At the GGA-PBEsol level, trigonal NaAgCl2 (No. 164) (-0.75% (0001) biaxial strain) shows a hole mass (harmonic mean over directions) of 1.313 m_e, an energy relative to the unstrained cell of 0.386 meV/atom and a mean in-plane stress, positive in tension of -0.304 GPa.

According to GGA-PBE, rock salt KF (remark: doubtful) has a hole mass (harmonic mean over directions) of 2.971 m_e.